{"compound": "Y2GaSi2", "space_group": "P4/mbm", "system": "neutral Y-on-Ga antisite (YGa), 30-atom cell", "method": "DFT-r2SCAN", "density of electronic states g(E) within roughly 0.4 eV on either side of the Fermi level [states/eV per atom]": 0.388}
{"compound": "Sc4Rh3Cu", "space_group": "P4/mmm", "system": "neutral N in an interstitial position (N_{i}), 32-atom cell", "method": "r2SCAN+SOC", "density of electronic states g(E) within roughly 0.4 eV on either side of the Fermi level [states/eV per atom]": 0.422}
{"compound": "CaRh3Ga2", "space_group": "P6/mmm", "system": "neutral H in an interstitial position (H_{i}), 36-atom cell", "method": "DFT-r2SCAN", "density of electronic states g(E) within roughly 0.4 eV on either side of the Fermi level [states/eV per atom]": 0.502}
{"compound": "IrZn15", "space_group": "P-6m2", "system": "Cd replacing Zn (CdZn) (site 1 of 5), 1 in 45", "method": "DFT-r2SCAN", "density of electronic states g(E) within roughly 0.4 eV on either side of the Fermi level [states/eV per atom]": 0.220}
{"compound": "211 MAX phase Nb2AlC", "method": "DFT (LDA)", "density of electronic states g(E) within roughly 0.4 eV on either side of the Fermi level [states/eV per atom]": 0.366}
{"compound": "V5BGe3", "space_group": "P63/mcm", "method": "DFT (LDA)", "density of electronic states g(E) within roughly 0.4 eV on either side of the Fermi level [states/eV per atom]": 0.755}
{"compound": "CaY2Pd", "space_group": "P4/mmm", "system": "Sc replacing Y (ScY), 1 in 16", "method": "optB88-vdW", "density of electronic states g(E) within roughly 0.4 eV on either side of the Fermi level [states/eV per atom]": 1.185}
{"compound": "YCu6Ga6", "space_group": "C2/m", "method": "rev-vdW-DF2", "density of electronic states g(E) within roughly 0.4 eV on either side of the Fermi level [states/eV per atom]": 0.263}
{"compound": "Y2PtAl6Ge4", "space_group": "R-3m", "system": "neutral Pt-on-Ge antisite (PtGe) (7-fold site), 52-atom cell", "method": "DFT-HSE06", "density of electronic states g(E) within roughly 0.4 eV on either side of the Fermi level [states/eV per atom]": 0.202}
{"compound": "Nb12Al3Sn", "space_group": "Pmmm", "method": "DFT-r2SCAN", "density of electronic states g(E) within roughly 0.4 eV on either side of the Fermi level [states/eV per atom]": 1.111}
{"compound": "Cu3Au-type MnPt3", "system": "Co replacing Mn (CoMn), 25% Co", "method": "DFT-HSE06", "density of electronic states g(E) within roughly 0.4 eV on either side of the Fermi level [states/eV per atom]": 0.562, "DOS spin polarization near E_F [%]": 1.35, "total magnetic moment per cell [Bohr magnetons]": 18.59, "largest atomic spin magnetic moment [Bohr magnetons]": 4.354}
{"compound": "CoGa4Al", "space_group": "I4/mcm", "system": "neutral Al-on-Ga antisite (AlGa), 24-atom cell", "method": "r2SCAN-L", "density of electronic states g(E) within roughly 0.4 eV on either side of the Fermi level [states/eV per atom]": 0.387}